Calculated properties

DD-PBE0 on HSE06 geometries predicts that a vacancy of Si next to interstitial H in 4H-SiC (P63mc) (4H polytype, charge 0, spin 3/2, on the hexagonal site of Si, about C3v symmetry, nucleus: C with 3 Si at 1.84 to 1.85 Å, with the most spin, mean of 3 alike) (remark: a state with opposed spins is lower; not HSE06's ground state) has a ¹³C Fermi contact term a of 30.3 MHz, an axial component b of the carbon-13 hyperfine tensor (A∥ = a + 2b) of 21.0 MHz and a spin-up minus spin-down electron count in the atom's Voronoi cell of 0.717 electrons.